Computed values

conversion of one W(CO)6(g) with 6 NH3(g) to W(s), releasing 6 HCN(g) and 6 H2O(g) was studied in optB88-vdW//rev-vdW-DF2 (remark: this method missed its lab check, putting depositions too far uphill), where its reaction energy (electronic) equals 7.75 eV, its ΔG_rxn (200 °C, each gas at 1 bar) equals 3.71 eV, its ΔG_rxn (300 °C, each gas at 1 bar) equals 2.97 eV and its ΔG_rxn (400 °C, each gas at 1 bar) equals 2.23 eV.

RuAl (Pm-3m) (tensile loading in the [210] direction, uniaxial stress state) was studied in PBEsol, where its true tensile stress σ at ε = 1% equals 2.65 GPa, its true tensile stress σ at ε = 2.5% equals 6.40 GPa, its true tensile stress σ at ε = 5% equals 12.0 GPa, its true tensile stress σ at ε = 7.5% equals 16.9 GPa, its true tensile stress σ at ε = 10% equals 21.0 GPa and its true tensile stress σ at ε = 12.5% equals 24.4 GPa.

the reaction AlH(iPr-amd)* → AlH* + iPr-amd* on Al/Cu-terminated θ-CuAl2(101) (iPr-amd: N,N'-diisopropylacetamidinate) was studied in harmonic transition-state theory on r2SCAN+rVV10//rev-vdW-DF2 (remark: the same calculation in rev-vdW-DF2 missed its lab check on barriers), where its log10 k_fwd (s⁻¹) at 200 °C equals 2.9, its log10 k_fwd (s⁻¹) at 300 °C equals 4.5, its log10 k_fwd (s⁻¹) at 400 °C equals 5.5 and its log10 of the backward rate constant in site⁻¹ s⁻¹ at 300 °C and unit coverages equals 7.0.

Within r²SCAN, a free-standing [2-1-10] NW (diameter 1.2 nm) of Pd2Al3 (P-3m1) (wire stoichiometry Al18Pd12, 30 atoms in the 1D unit cell) (remark: not checked against measurements) is found to have an excess energy with respect to bulk at 0 K of 0.621 eV/atom and a (E − E_bulk)/A at 0 K (A the nominal surface area) of 1.88 J/m2.

The Si-vacancy pair (Si_{B}–V_{N}) in c-BN (charge 0, spin 1, about C3v symmetry, nucleus: B with 4 N at 1.55 to 1.58 Å, 2.65 Å from the atom with the most spin, mean of 6 alike) was studied in PBEsol on HSE06 geometries, where its isotropic component of the boron-11 hyperfine interaction equals 2.35 MHz, its ¹¹B anisotropic hyperfine constant b (A∥ = a + 2b) equals 0.67 MHz, its e²qQ/h for ¹¹B equals 0.14 MHz and its integrated spin magnetization in the atom's Voronoi volume equals 0.005 electrons.

interstitial Sn in amorphous Cu50Zr50 (seeded in the largest open-volume sites and relaxed, site-averaged) was studied in PBEsol on r2SCAN geometries (remark: the same calculation in r2SCAN missed its lab check; a learned potential made the glass; other atoms move most in some hops; single hops understate the barrier to diffusion), where its Em of the easiest single hop equals 1.12 eV.

Within RPBE ΔSCF on r2SCAN+rVV10 geometries, a C atom (in C2H5; bonded to 2 H and C, and to 3 Ni of the surface) of the adsorbed product of the step ZnEt2 → ZnEt* + Et* on bare Ni(111) (coverage 1.20 per nm²) (remark: not checked against measurements; the product may have lower forms) is found to have a C 1s CLS (reference: C bonded to 3 H and C in gas-phase Et2Zn, work function φ of the adsorbate-free surface added) of -1.33 eV.

One impact of a neutral 50 eV Ar atom on Si(100)-(2×1):Br with one Br per dimer Si atom (incident 55° off normal, on a line 1.80 Å from Br 2.1 Å above the top and 1.84 Å from Br 2.1 Å above the top, slab at 0 K, depth measured down from the highest host atom, negative above it) was studied in r2SCAN molecular dynamics (remark: one trajectory, not a mean), where its change in potential energy ΔU at t = 0.8 fs equals -0.02 eV, its change in potential energy ΔU at t = 5 fs equals -0.03 eV, its change in potential energy ΔU at t = 9.2 fs equals -0.03 eV, its change in potential energy ΔU at t = 13.4 fs equals -0.02 eV, its change in potential energy ΔU at t = 17.6 fs equals 0.10 eV and its change in potential energy ΔU at t = 21.8 fs equals 0.80 eV.

solid In2(dmae)2(Me)4 (molecular crystal, space group Pna21) was studied in rev-vdW-DF2 (remark: this method missed its lab check on differences between like compounds; melting and decomposition are ignored; this method overstates metal-organics' vapor pressures, on average over tenfold; this functional's sublimation energies depend on the pseudopotentials), where its vapour pressure at 25 °C expressed as log₁₀(p/Pa) equals -2.3, its vapour pressure at 50 °C expressed as log₁₀(p/Pa) equals -0.7, its vapour pressure at 100 °C expressed as log₁₀(p/Pa) equals 1.8, its vapour pressure at 150 °C expressed as log₁₀(p/Pa) equals 3.7 and its solid–vapour equilibrium temperature at 1 Torr equals 382 K.

the reaction Mo(CO)5* → Mo(CO)4* + CO* on Mo/N-terminated β-Mo2N(001) was studied in RPBE//rev-vdW-DF2 (remark: only an estimate, as no saddle converged; the top lies below the separated reactants or products), where its Ea from the adsorbed reactant equals 0.24 eV.

Within HSE06, interstitial C close to the interface of a nitrided SiO2 layer on 4H-SiC(11-20) (2.3 Å into the 4H-SiC from interface 2, bonded to 1 C + 1 N + 1 Si at charge +2, bonded to 4 Si at charge -1) (remark: one site in one model; the defect moves or rebonds away from this site) is found to have a net spin moment of the cell at charge +1 of 1 μ_B, a length of the shortest bond formed by the C atom, with Si, charge state +1 of 1.848 angstrom, an atomic charge of C in the intrinsic atomic orbital basis, charge state +1 of -1.09 e and a Hirshfeld spin population of the most spin-polarized atom, N, charge state +1 of 0.47 μ_B.

the aqueous reaction of HF with SiF3–N(SiH3)2 (a molecular model of silicon nitride) to cleave the Si–N linkage (4 additional explicit H₂O, etchant at 1 mol L⁻¹, associative reaction path) was studied in ωB97M-V/SMD//B3LYP-D4 (remark: this method missed its lab check; rough, as its top isn't a saddle; ωB97M-V's Si-N barriers are far below those from measured etch rates), where its gas-phase electronic energy term in the Gibbs free energy barrier ΔG‡ at 25 °C equals -26.3 kJ mol⁻¹, its contribution of implicit solvation to the free energy of activation at 25 °C equals 0.9 kJ mol⁻¹, its ΔZPE‡ at 25 °C equals 6.4 kJ mol⁻¹, its finite-temperature enthalpy correction to the Gibbs free energy barrier (without ZPVE) at 25 °C equals 3.0 kJ mol⁻¹ and its −TΔS‡ at 25 °C equals 49.9 kJ mol⁻¹.

Substitutional Ti on the Hf site (Ti_{Hf}) in o-HfO2 (Pca21) (charge -1, spin 1/2, about C1 symmetry, nucleus: O with 1 Ti at 2.03 Å and 2 Hf at 2.10 Å, 2.03 Å from the atom with the most spin) was studied in DD-PBE0 on HSE06 geometries (remark: the electron may be partly the host's own), where its isotropic part of the ¹⁷O hyperfine tensor equals 3.61 MHz, its axial component of the ¹⁷O hyperfine tensor, (A∥ − A_iso)/2 equals -1.75 MHz, its oxygen-17 quadrupole coupling constant (QCC) equals 1.93 MHz and its integrated spin magnetization in the atom's Voronoi volume equals 0.012 electrons.

Within harmonic free energies on RPBE//rev-vdW-DF2, an adlayer of NH3 on Ir(100) (1.19 nm² cell) (remark: rough, and ignores reactions) is found to have an equilibrium areal density of the adsorbate at 200 °C and a NH3 pressure of 10 Pa of 0.0 per nm², an equilibrium areal density of the adsorbate at 300 °C and a NH3 pressure of 10 Pa of 0.0 per nm² and an equilibrium areal density of the adsorbate at 400 °C and a NH3 pressure of 10 Pa of 0.0 per nm².

Within HSE06, the vacancy-vacancy pair (V_{O}–V_{Y}) in cubic Y2O3 (charge 0, spin 1/2, on the Y site with 6 O at a mean 2.28 Å, about C1 symmetry, nucleus: O with 4 Y at 2.28 to 2.32 Å, 2.81 Å from the atom with the most spin) (remark: this charge is never the stable one) is found to have an isotropic part of the ¹⁷O hyperfine tensor of -13.5 MHz, an axial component of the ¹⁷O hyperfine tensor, (A∥ − A_iso)/2 of -10.5 MHz, an oxygen-17 quadrupole coupling constant (QCC) of 0.94 MHz, an asymmetry of the EFG tensor of 0.74, an integrated spin magnetization in the atom's Voronoi volume of 0.059 electrons and a l = 0 projected spin population in the atom's PAW sphere of 0.002 electrons.

a parallel bilayer of H-WTe2 on SnS2 midway between AbC AbA and AbC BcB stacking (stacking sequence read from the bottom up, capital letters denote anions, lattice-matched by strain) was studied in optB86b-vdW (remark: not checked against measurements; rough, as the gap is nearly or fully closed; sensitive to the choice of valence shells), where its energy relative to AbC AbA stacking equals 15.07 meV per unit cell and its vertical distance between the nearest atomic planes of adjacent layers equals 3.303 angstrom.